Simulation summary

Formula	Symmetry	System	Functional	Remark	Result
Zn$_{2}$SnO$_{4}$ (P$_{4122}$) doped with 1.5×10^21 cm^-3 Ti on Zn sites (6.25% substitution)	-	neutral impurity under periodic boundary conditions, site surrounded by 6 O, site-symmetry group 2, cell held at the undoped r2SCAN lattice, without spin-orbit coupling	LAK on r²SCAN geometries	not checked against measurements	height of the Fermi level above the conduction band bottom for rigid-band doping of the pure crystal to the same free-electron density 1.361 eV; rigid-band density of states at the Fermi level of the undoped host at the same electron concentration 2.2e+21 per eV per cm³
amorphous InGaZnO_x (In/Ga/Zn molar ratio 3/1/2)	-	O atom (bonded to 3 In and 1 Ga; to 2 In and 1 Ga without the defect; 2.80 Å from the defect) at an O vacancy (charge 0; the missing O was bonded to 4 In; nearest metals In at 2.0 Å, In at 2.1 Å, In at 2.2 Å, In at 2.6 Å and Ga at 3.5 Å)	HSE06 on r²SCAN geometries	such values missed their lab check; a learned potential made the glass; includes a lasting rearrangement of the glass	electric quadrupole coupling constant C_Q of the O-17 nucleus -3.19 MHz
polar orthorhombic (Pca21) ZrO$_{2}$ with La on 6.25% of the cation sites and W on 3.12% of the cation sites	-	stress-free, single Zr$_{29}$La$_{2}$WO$_{64}$ special quasirandom structure, collective polarization reversal through the nonpolar tetragonal intermediate	r²SCAN+rVV10	-	average relative displacement of anions and cations on polarization reversal 0.557 Å; effective anion charge averaged over the switching path -1.97 e
4H-SiC(0001):H (1 ML H on the top Si layer) after substitution of 3.1 H nm⁻² by I	-	0.98 nm² surface cell	r²SCAN+rVV10	on the hexagonally stacked one of this polytype's two terraces; this method missed its lab check on level shifts	vacuum-referenced VBM of the slab's upper half -6.66 eV; E$_{LUMO}$ − E$_{vac}$ for the upper half of the slab -3.60 eV
GaN	-	Al$_{\mathrm{Ga}}$–Mn$_{\mathrm{Ga}}$ center, charge +1, spin 3/2, about C1 symmetry, nucleus: Ga with 4 N at 1.93 to 1.95 Å, 3.24 Å from the atom with the most spin	r²SCAN on HSE06 geometries	-	C$_{Q}$(⁶⁹Ga) 7.65 MHz; spin density integrated over the atom's Voronoi cell 0.015 electrons
Si(111) slab with H surface coverage of 10.4 atoms per square nanometre, built from the bare (2×2) surface with adatoms and rest atoms	-	1.53 nm² surface cell	r²SCAN+rVV10	a rebuilt layer, which a real surface needn't reach	initial mean Bader charge of surface Si later bonded to 1 added H -0.02 e
Si$_{28}$B$_{6}$P$_{4}$O$_{75}$ glass (a borophosphosilicate with Si, B and P in the atomic proportions 14:3:2)	-	reaction B-O + HBr → B-Br + H-O of one molecule with one B-O bond, at one B–O–Si linkage of 134° chosen for a low-energy product, scissile bond 1.35 Å, 3 O around the attacked B, 1 B and 1 Si around the leaving O	r²SCAN+rVV10	the glass is a bond-switching model; the attacked bond doesn't fully break	zero-point energy correction to the transition-state energy relative to the free gas and the empty glass 0.11 eV; ΔZPE of reaction (vs. free molecule + bare glass) 0.08 eV
α-BeO	-	F$_{\mathrm{O}}$–V$_{\mathrm{O}}$ center, net charge -1 e	DFT (r2SCAN)	such values missed their lab check	O 1s ΔBE (initial state, defective minus perfect crystal, 2-atom average at 2.3 Å from the defect center) -0.72 eV; O 1s ΔBE (initial state, defective minus perfect crystal, 2-atom average at 2.4 Å from the defect center) -0.86 eV; O 1s XPS binding energy shift from the pristine host (initial-state approximation, one atom 3.3 Å away from the defect center) -1.68 eV; O 1s ΔBE (initial state, defective minus perfect crystal, 2-atom average at 3.4 Å from the defect center) -0.25 eV; O 1s XPS binding energy shift from the pristine host (initial-state approximation, one atom 3.7 Å away from the defect center) -0.91 eV; O 1s ΔBE (initial state, defective minus perfect crystal, 2-atom average at 3.8 Å from the defect center) -0.43 eV
HfSiO4	I41/amd	Sb on Hf's site, net spin 1 μB at charge -4 and 0 μB at charge -5	HISS	one charge is never the lowest (negative U); it has rearranged away from the named sites; an unsure charge correction; such values missed their lab check	luminescence band width at 0 K for capture of a hole by the defect with charge -5 0.57 eV
N_O defect near the interface of SiO$_{2}$ with the polar faces of GaN	-	1.2 Å deep in a-SiO$_{2}$ on N-face GaN (000$\bar{1}$), interface 2, 2 Si neighbours	DFT (r2SCAN)	one site in one model; a metastable level in HSE06; the same calculation in HSE06 missed its lab check	E$_{t}$ − E$_{v}$ (0/-1), GaN 1.23 eV
V_O defect in the interface region of a-ZrO$_{2}$ on a-SiO$_{2}$	-	3.0 Å deep in the a-ZrO$_{2}$ layer measured from interface 2, bonded to 4 Zr	hybrid DFT (HSE06)	one site in one model; one charge is only metastable; the glass itself may hold the carrier; a lower structure may be missing; this method missed its lab check; includes rebonding	vertical transition level relative to the a-ZrO$_{2}$ valence band maximum, q = +1 → +2 3.14 eV; Franck-Condon shift in the final state of the +1 → +2 charge transition 2.11 eV; ΔQ (+2/+1) 11.8 amu^½ Å
amorphous indium-gallium oxide (2:1 In:Ga)	-	O atom (bonded to 1 In and 2 Ga; 2.74 Å from the defect) at interstitial H (charge -1; as a hydroxyl; nearest metals In at 2.5 Å, Ga at 2.6 Å, In at 2.6 Å, In at 2.7 Å and In at 3.3 Å)	LAK on r²SCAN geometries	such values missed their lab check; a learned potential made the glass; metals trap two of the electrons, and in HSE06 such forms are almost never as stable as charge +1	electric quadrupole coupling constant C_Q of the O-17 nucleus 5.25 MHz
amorphous indium-zinc oxide (2:1 In:Zn)	-	In atom (with a share of the trapped electrons; neighbours O at 2.10, 2.15 and 2.28 Å; H at 1.95 Å; nearest metal In at 2.89 Å; 1.83 Å from the defect) at an O vacancy with one H 3.3 Å away (charge -1; as H on metal; the missing O was bonded to 3 In and 1 Zn; the metals nearest to the vacant site are In at 1.8 Å, In at 1.9 Å, In at 2.0 Å, In at 3.4 Å and In at 3.5 Å)	LAK on r²SCAN geometries	such values missed their lab check, which had only other elements; a learned potential made the glass; metals trap two of the electrons, and in HSE06 such forms are almost never as stable as charge +1	¹¹⁵In NQCC (C_Q) -168 MHz; quadrupolar asymmetry parameter η$_{Q}$ 0.72
near-interface Ga dangling bond with three N back-bonds at HfO$_{2}$/GaN(0001)	-	0.7 Å into the GaN from interface 1, the Ga face, (0001), of GaN against HfO2, total charge 0, reaction: Ga• + NH3 → Ga-NH2 + H	hybrid DFT (HSE06)	one path at one site in one model; the released atom ends up bonded, not free; the path may cross electronic states; an end point may not be fully relaxed; may include a change elsewhere in the stack; more than one step, with one saddle converged; the products have a lower arrangement; the end differs between HSE06 and r2SCAN; not checked against measurements	E$_{TS}$ − E$_{FS}$ 1.13 eV
Ir(111) (clean surface)	-	O atom (bonded to W, and to Ir of the surface) of intact adsorbed WOCl4, θ = 0.98 nm⁻²	PBEsol ΔSCF on r²SCAN+rVV10 geometries	its lab check passed, but had no case like this; partly dissociated, with a bond stretched by over 18%; at best metastable, as a reacted form is lower	O 1s BE (vs. E$_{F}$, one-point calibration to experiment) 530.47 eV
Ru$_{2}$Al$_{3}$	I4/mmm, No. 139	Ta$_{\mathrm{Al}}$, most favorable crystallographically distinct site, rich conditions limited only by the pure elements or spontaneous vacancies, no other intermetallics or compounds included	RPBE on r²SCAN geometries	not checked against measurements	defect formation energy of dissolved Ta, Ru-rich chemical potentials, bulk Ta reference -1.28 eV; defect formation energy of dissolved Ta, Al-rich chemical potentials, bulk Ta reference -0.16 eV
hydroxylated monoclinic HfO2(-111), with 2.3 terminal OH and 2.3 bridging OH per nm²	-	band of the Mo-O stretch of O bonded to Hf and Mo (one mode per cell) at the reacting site after the step O-MoF5* + H2O → O-MoF4(OH)* + HF (earlier: MoF6 binds at O-H and loses F as HF), 1.3 nm² cell	r²SCAN+rVV10	not checked against measurements; other bonds also changed, which the equation doesn't show; the product may have lower forms	infrared intensity per cell for polarization perpendicular to the surface 1.1 km/mol
macedonite (PbTiO$_{3}$)	-	Br$_{\mathrm{O}}$, substitutional site 1b, coordination number 1 with Ti ligands, mean bond length at the site 1.76 Å	DD-RSH-CAM	this method missed its lab check	(0/+) donor level above the valence band 2.40 eV; (0/+) donor level below the conduction band 1.46 eV
transition state of the gas-phase protolysis Ir(cod)Cp + HI → Ir(cod)I + CpH	-	singlet path; cod: 1,5-cyclooctadiene	ωB97X-D3(BJ)	-	r_Ir–C (breaking bond) 2.22 Å; Ir-C Mayer bond order (breaking bond) 1.98; r_H–I (breaking bond) 2.44 Å; H-I Mayer bond order (breaking bond) 0.24; forming Ir–I bond length 3.98 Å; Mayer bond order (MBO) of the Ir–I bond being formed 0.13
InN	-	O$_{\mathrm{i}}$, q = +1, spin S = 1/2	r²SCAN + T-matrix	not checked against measurements; the defect's scattering is probably a little low; a charged defect's resonance can depend on the cell's size; leaves out scattering by the defect's spin or reorientation; rough, as an atom is too loosely held to be harmonic	first (lowest) phonon-scattering resonance frequency, from phase shifts, whether sharp or broad 2.2 THz
Ta(110) (clean surface)	-	surface Ta atom (bonded to 10 Ta, and to Cl of the adsorbate; 0.1 Å above the adsorbate-free surface's top heavy atom; one of 4 alike) beside reacted SiHCl3 (split into ClSi (on Ta), H (on Ta) and 2 × Cl (on Ta)), θ = 0.81 nm⁻²	r²SCAN on r²SCAN+rVV10 geometries	other products may be lower	net Bader charge of the tantalum atom in the ground state 0.06 e; Bader charge of Ta with the core hole (hole charge included) -0.61 e; initial-state ΔBE(Ta 4f7/2) range across like atoms (max − min) 0.11 eV
amorphous In-Ga-Zn oxide (In:Ga:Zn = 1:1:2)	-	O atom (bonded to 1 In, 1 Ga and 1 Zn; 2.74 Å from the defect) at an O vacancy holding two H (charge 0; as two H on metals; the missing O was bonded to 1 Ga and 2 Zn; nearest metals Ga at 1.9 Å, Zn at 1.9 Å, Zn at 2.1 Å, Zn at 3.1 Å and Ga at 3.3 Å)	LAK on r²SCAN geometries	such values missed their lab check; a learned potential made the glass	electric quadrupole coupling constant C_Q of the O-17 nucleus 5.40 MHz
GaAl$_{3}$P$_{4}$	P$\bar{4}$3m, No. 215	As$_{\mathrm{Al}}$, alloy with an ordered atomic arrangement	r²SCAN with HSE06 band edges	-	ZPL energy for electron capture by the +2 charge state 1.41 eV; Franck–Condon shift for electron capture at charge +2 0.22 eV; mean phonon energy E$_{ph}$ for capture of an electron by the +2 charge state 40 meV; lower limit on the Huang–Rhys factor for electron capture by a center of charge +2 5.6; classical barrier for nonradiative electron capture in the +2 charge state 1.57 eV; PL FWHM (300 K, electron capture, initial charge +2) 0.28 eV
N-covered Rh(100) at a coverage of 0.9 N atoms/nm², starting from the clean surface	-	reaction 1/2 N2(g) → N(surface), 1.15 nm² surface cell	RPBE//r²SCAN+rVV10	r2SCAN+rVV10 missed its lab check	mean energy change of the reaction on going from zero to this coverage -0.14 eV
amorphous indium-gallium oxide (1:5 In:Ga)	-	O atom (bonded to 3 Ga; 2.31 Å from the defect) at an O vacancy (charge +2; the missing O was bonded to 4 Ga; nearest metals Ga at 2.1 Å, Ga at 2.3 Å, Ga at 2.4 Å, Ga at 2.7 Å and Ga at 3.1 Å)	HSE06 on r²SCAN geometries	such values missed their lab check; a learned potential made the glass; includes a lasting rearrangement of the glass	electric quadrupole coupling constant C_Q of the O-17 nucleus 6.46 MHz
a shorted capacitor of polar (Pca21) ZrO2 (001) between Ti-ended TiB2(0001) electrodes	-	8 cation planes thick, AlB2-type TiB2 strained to fit the film, abrupt single-domain model, polarization counted from cubic fluorite	PBEsol with a finer k-mesh on r²SCAN+rVV10 geometries	the same calculation in HSE06 missed its lab check; the film became distorted at an interface	electron barrier height for polarization directed away from the interface 0.66 eV; Φ$_{n}$ (P pointing toward the interface) 0.33 eV; p-type Schottky barrier with polarisation pointing away from the interface 3.18 eV; p-type Schottky barrier with polarisation pointing towards the interface 3.51 eV
Ga-La codoped zincblende AlN with 4.17% and 4.17% of the cations replaced, respectively	-	fully relaxed Al$_{44}$Ga$_{2}$La$_{2}$N$_{48}$ supercell, one special quasi-random structure	r²SCAN+rVV10	-	effective number of nearest neighbors of Al 4.0; average bond length of Al 1.898 Å; effective number of nearest neighbors of La 4.0; average bond length of La 2.295 Å; effective number of nearest neighbors of Ga 4.0; average bond length of Ga 1.955 Å
the reaction NiCp2* → Ni(cyclo[CCHCHCHCH])(Cp)* + H* on Ni/Si-terminated NiSi(111) precovered with 2.6 N(CH3)2 per nm²	-	1.54 nm² cell	r²SCAN+rVV10//rev-vdW-DF2	the same calculation in rev-vdW-DF2 missed its lab check on clean surfaces' barriers	activation energy (E$_{a}$) relative to the adsorbed reactant state 0.58 eV; ΔΔE_TS (covered − clean, each vs. gas phase) 0.48 eV
SiH$_{3}$N(CH$_{3}$)$_{2}$ + SiCl(CH$_{3}$)$_{3}$ → SiH$_{2}$ClN(CH$_{3}$)$_{2}$ + SiH(CH$_{3}$)$_{3}$ (gas-phase ligand exchange)	-	-	ωB97X-D3(BJ)	-	Si–H interatomic distance for the bond that reacts in the first reactant 1.49 Å; Mayer's bond order for the reacting silicon-hydrogen bond in the first-listed reactant 0.95; Hirshfeld charge q_Si in reactant 1 0.34 e; length of the reacting Si–Cl bond in the second reactant 2.08 Å; MBO(Si–Cl) for the reacting bond in the second reactant 1.09; Si Hirshfeld charge (reactant 2) 0.39 e
monoclinic ZrO$_{2}$	P2$_{1}$/c, No. 14	Nb$_{\mathrm{Zr}}$–V$_{\mathrm{O}}$ center, charge +1, on the O site with 3 Zr at 2.05 to 2.16 Å, atom: Zr with 6 O at 2.03 to 2.27 Å, 2.1 Å from the defect	DFT (r2SCAN)	the vacancy's electrons may be shared out unevenly	net Bader charge on Zr in the ground state 2.42 e; Zr Bader charge variation ΔQ with respect to the perfect lattice -0.24 e
α-cristobalite SiO2(101) with 4.9 single silanols per nm²	-	reaction Ga-O-H* + TiCl4 → Ga-O-TiCl3* + HCl (next cycle's ligand exchange; following O-H* + GaMe3 → O-GaMe2* + CH4 and then O-GaMe2* + H2O → O-GaMe(OH)* + CH4 and then O-GaMe(OH)* + H2O → O-Ga(OH)2* + CH4; the grafted Ga is bonded to one O and one OH of the surface), 1.63 nm² cell	HSE06-D3(BJ)//r²SCAN+rVV10	the starting surface has a lower form	slab ε$_{LUMO}$ referenced to the vacuum level (after the step, any evolved gas removed) -3.79 eV
Ge dangling bond (backed by three Si) with N in place of the Ge near the interface of SiO2 on relaxed Si0.75Ge0.25(001)	-	at a depth of 0.6 Å in the Si$_{0.75}$Ge$_{0.25}$ from interface 2	hybrid DFT (HSE06)	one site in one model; this method missed its lab check	Fermi contact coupling of 29Si at the atom carrying the most spin, charge state -1 -421.4 MHz